Simulation summary

| Compound | Symmetry | System | Theory | Remark | Result |
|---|---|---|---|---|---|
| monoclinic HfO2 | P21/c | Sc on Hf's site next to Zr on Hf's site, charge +1, spin 1, about C1 symmetry, nucleus: O with 1 Zr at 2.04 Å, 1 Hf at 2.07 Å and 1 Sc at 2.16 Å, 2.56 Å from the atom with the most spin | DFT-HSE06 | - | isotropic ¹⁷O hyperfine coupling a -6.64 MHz; axial ¹⁷O hyperfine coupling b (A∥ = a + 2b) -6.89 MHz; quadrupole coupling eQVzz/h of ¹⁷O -1.47 MHz; field-gradient asymmetry η 0.68; net spin on the atom (in its Voronoi cell) 0.081 electrons; net s spin on the atom (in its PAW sphere) 0.002 electrons |
| monoclinic ZrO2 | P21/c | N on O's site next to N on O's site, charge -1, spin 1/2, on the O site with 4 Zr at a mean 2.21 Å and the O site with 4 Zr at a mean 2.21 Å, about Ci symmetry, nucleus: O with 3 Zr at 2.05 to 2.17 Å, 3.01 Å from the atom with the most spin, mean of 2 alike | r2SCAN on HSE06 geometries | this charge is never the stable one; in a test radical the isotropic part was over 25% off the all-electron value | isotropic ¹⁷O hyperfine coupling a -2.55 MHz; axial ¹⁷O hyperfine coupling b (A∥ = a + 2b) -2.11 MHz |
| α-aluminium oxide | - | defect pair of a gallium atom occupying an aluminum lattice site and an yttrium atom occupying an aluminum lattice site (Ga$_{Al}$–Y$_{Al}$), charge +1, spin 1/2, about C1 symmetry, nucleus: O with 4 Al at 1.87 to 2.02 Å, 2.43 Å from the atom with the most spin | r2SCAN on HSE06 geometries | in a test radical the isotropic part was over 25% off the all-electron value | isotropic ¹⁷O hyperfine coupling a -24.5 MHz; axial ¹⁷O hyperfine coupling b (A∥ = a + 2b) -26.1 MHz |
| low quartz (silicon(IV) oxide) | - | defect pair of an aluminum atom occupying a silicon lattice site and a hafnium atom occupying a silicon lattice site (Al$_{Si}$–Hf$_{Si}$), charge 0, spin 1/2, about C1 symmetry, nucleus: O with 2 Si at 1.61 to 1.62 Å, 4.75 Å from the atom with the most spin | DFT-HSE06 | HSE06, which gave the structure, may spread the hole too far | isotropic ¹⁷O hyperfine coupling a -0.32 MHz; axial ¹⁷O hyperfine coupling b (A∥ = a + 2b) -4.54 MHz; quadrupole coupling eQVzz/h of ¹⁷O -5.08 MHz; field-gradient asymmetry η 0.37; net spin on the atom (in its Voronoi cell) 0.024 electrons; net p spin on the atom (in its PAW sphere) 0.022 electrons |
| ordered Hf$_{0.5}$Zr$_{0.5}$O$_2$ | No. 7 | defect pair of an aluminum atom occupying a zirconium lattice site and a lanthanum atom occupying a zirconium lattice site (Al$_{Zr}$–La$_{Zr}$), polar orthorhombic phase, Hf and Zr in alternate (001) planes, charge -1, spin 1/2, about C1 symmetry, nucleus: O with 1 Al at 1.87 Å, 1 O at 2.09 Å, 1 Hf at 2.12 Å and 1 La at 2.46 Å, 2.09 Å from the atom with the most spin | r2SCAN on HSE06 geometries | this charge is never the stable one; in a test radical the isotropic part was over 25% off the all-electron value | isotropic ¹⁷O hyperfine coupling a -90.7 MHz; axial ¹⁷O hyperfine coupling b (A∥ = a + 2b) -70.4 MHz |
| bixbyite yttrium(III) oxide | - | defect pair of a fluorine atom occupying an oxygen lattice site and the yttrium vacancy (F$_{O}$–V$_{Y}$), charge -1, spin 1/2, on the Y site with 6 O at a mean 2.28 Å, about C1 symmetry, nucleus: O with 4 Y at 2.26 to 2.32 Å, 2.79 Å from the atom with the most spin | r2SCAN on HSE06 geometries | this charge is never the stable one; in a test radical the isotropic part was over 25% off the all-electron value | isotropic ¹⁷O hyperfine coupling a -9.94 MHz; axial ¹⁷O hyperfine coupling b (A∥ = a + 2b) -10.3 MHz |
| magnesium monoxide | No. 225 | defect pair of an aluminum atom occupying a magnesium lattice site and a nitrogen atom occupying an oxygen lattice site (Al$_{Mg}$–N$_{O}$), charge +1, spin 1/2, about C2v symmetry, nucleus: O with 6 Mg at 2.09 to 2.11 Å, 3.06 Å from the atom with the most spin, mean of 4 alike | DFT-HSE06 | - | isotropic ¹⁷O hyperfine coupling a -0.32 MHz; axial ¹⁷O hyperfine coupling b (A∥ = a + 2b) -1.27 MHz; quadrupole coupling eQVzz/h of ¹⁷O 0.13 MHz; field-gradient asymmetry η 0.25; net spin on the atom (in its Voronoi cell) 0.005 electrons; net p spin on the atom (in its PAW sphere) 0.005 electrons |
| rutile titanium(IV) oxide | No. 136 | ruthenium atom occupying a titanium lattice site (Ru$_{Ti}$), charge 0, spin 1, about D2h symmetry, nucleus: O with 3 Ti at 1.95 to 1.98 Å, 4.08 Å from the atom with the most spin, mean of 8 alike | DD-PBE0 on HSE06 geometries | - | isotropic ¹⁷O hyperfine coupling a -0.25 MHz; axial ¹⁷O hyperfine coupling b (A∥ = a + 2b) -0.33 MHz; quadrupole coupling eQVzz/h of ¹⁷O 1.45 MHz; net spin on the atom (in its Voronoi cell) 0.003 electrons |